formula; symmetry; system; theory; remark; result
polar orthorhombic O2Zr; -; -; r2SCAN; doubtful: it includes the strain energy of another functional's geometry; energy relative to the fluorite structure -38.15 meV/atom
C3HfWZr; P-3m1, #164; at 15 GPa; PET-MAD-S 1.6 (machine-learned potential); -; volume 11 Å³ per atom